First-principles data

rutile HfO2 (P42/mnm, #136) | GGA-PBEsol | second-order elastic constant C33 477.2 GPa | second-order elastic constant C44 102.0 GPa | Hill-averaged Poisson ratio 0.304 [measured: HfO2 (phase not stated): Poisson's ratio 0.25 (bulk value)]